Computed values

HfTi3P [Pnma, No. 62] by r2SCAN -> mean atoms-in-molecules (AIM) charge on Hf 0.67 e, mean atoms-in-molecules (AIM) charge on Ti 0.51 e, mean atoms-in-molecules (AIM) charge on P -2.19 e
YIrC2 [Amm2, No. 38] by r2SCAN -> reflectance trough wavelength 470 nm, dip reflectivity R_dip 31 %
TlBiCoF6 [P3] by r2SCAN+U -> calculated energy gap 3.84 eV
Ca2RuAgN [P4/mmm] by r2SCAN -> ε_2 at 3 eV excluding the intraband (Drude) term 5.6, ε_2 at 5 eV excluding the intraband (Drude) term 4.1
BaFe4B4 [P4_2/n, No. 86] by r2SCAN -> maximum local spin magnetic moment μ_spin within a sphere 2.08 μB, E(best non-AM order) − E(best AM order) -66 meV per magnetic atom
calcium thiocyanate (Ca(SCN)2) [C2/c, No. 15] by r2SCAN shifted to the HSE06 gap -> static refractive index n(0) 1.99, high-frequency dielectric constant 3.96, real part of the complex refractive index at 589 nm 2.05, long-wavelength refractive-index anisotropy 0.512, Δn at 589 nm 0.571, V-number 23
SrGa3Al [I4mm, No. 107] by r2SCAN -> 4s-projected electron count per Ga site in the occupied bands 1.1, gallium 4s band centre (filled states only, Fermi level at zero) -6.52 eV, 4p-projected electron count per Ga site in the occupied bands 2.3, gallium 4p band centre (filled states only, Fermi level at zero) -3.30 eV, 3p-projected electron count per Al site in the occupied bands 2.3, aluminum 3p band centre (filled states only, Fermi level at zero) -3.34 eV
Ca3MgAl8 [R3m] by r2SCAN -> ρ × λ (worst axis) 13.0 ×10⁻¹⁶ Ω m²
Ag3P11 [Cm, No. 8] by r2SCAN -> CBM effective mass 0.62 m_0
CoIr3 [R-3m, No. 166] by r2SCAN -> C_abs/V of a small sphere in water (400–700 nm) 8.7 μm²/μm³, C_abs/V of a small sphere in water (700–1350 nm) 1.8 μm²/μm³
Sc13Al2 [P-1, No. 2] by r2SCAN -> saturation magnetic polarisation J_s 0.022 T, spin polarization P at the Fermi energy -1 %
Ca2AgAuP2 [P-6m2, No. 187] by r2SCAN -> mean atoms-in-molecules (AIM) charge on Ca 1.47 e, mean atoms-in-molecules (AIM) charge on Ag -0.24 e, mean atoms-in-molecules (AIM) charge on Au -0.66 e, mean atoms-in-molecules (AIM) charge on P -1.02 e
C14H14AgClN4O4 [P-1] by r2SCAN+rVV10 -> V_zz at the Ag nucleus -24.6 ×10²¹ V/m², Ag-site field-gradient asymmetry parameter 0.27, V_zz at the Cl nucleus -0.43 ×10²¹ V/m², Cl-site field-gradient asymmetry parameter 0.58, absolute value of the nuclear quadrupole coupling constant of chlorine 0.858 MHz, maximum chlorine nuclear quadrupole resonance (NQR) frequency 0.452 MHz
Cs2LiCeBr6 [Fm-3m] by r2SCAN+U shifted to the HSE06 gap -> static refractive index n(0) 1.67, high-frequency dielectric constant 2.78, real part of the complex refractive index at 589 nm 1.69, V-number 51, direct-transition absorption onset at α = 1 × 10⁴ cm⁻¹ 6.10 eV, calculated energy difference ΔE (absorption onset minus band gap) 1.30 eV
orthorhombic iron disulfide by HSE06 -> calculated energy gap 2.24 eV
Cu2InAl3 [P-4m2] by r2SCAN -> 3d-projected electron count per Cu site in the occupied bands 9.7, copper 3d band centre (filled states only, Fermi level at zero) -4.11 eV, 5s-projected electron count per In site in the occupied bands 1.1, indium 5s band centre (filled states only, Fermi level at zero) -6.20 eV, 5p-projected electron count per In site in the occupied bands 2.3, indium 5p band centre (filled states only, Fermi level at zero) -3.60 eV